Calculated properties

formula  system  functional  remark  mean adsorption energy per O atom, O taken from gaseous H2O minus H2, negative if exothermic [eV]
layer of O atoms adsorbed on the (010) surface of NiSi terminated by Ni and Si  axes b < a < c, 10.4 O atoms/nm²  RPBE on rescaled rev-vdW-DF2 geometries  the same calculation in rev-vdW-DF2 missed its lab check on pure metals  -0.82
a layer of atomic O on the Pd(111) surface  10.1 O atoms/nm²  BEEF-vdW on rescaled rev-vdW-DF2 geometries  the same calculation in rev-vdW-DF2 missed its lab check on pure metals  1.72